H/GaN(0001) (adsorbed H outside the reacting site, 1 Al atom in the nearest like top-layer site not bonded to it), reaction NH3(g) + CH3* → NH2* + CH4(g) (exchange with a surface group; the molecule's H atom bonds to the surface group's C atom, and the rest of the molecule stays on the surface) at a surface Ga atom, 0.75 ML H coverage, H on an adjacent Ga, 1.05 nm² surface cell / r2SCAN+rVV10 / qB(reacting Ga, TS): 1.64 e / qB(reacting C, TS): -0.42 e / qB(reacting N, TS): -1.26 e / qB(reacting H, TS): 0.33 e
bare GaN(10-10), reaction AsH3(g) → AsH2* + H* (dissociative adsorption; AsH2 goes to the Ga atom and H to the N atom) at two bonded surface atoms (bare Ga and bare N), lateral cell area of 1.32 nm² / r2SCAN+rVV10 / qB(reacting Ga, TS): 1.60 e / qB(reacting N, TS): -1.58 e / qB(reacting As, TS): 0.43 e / qB(reacting H, TS): 0.10 e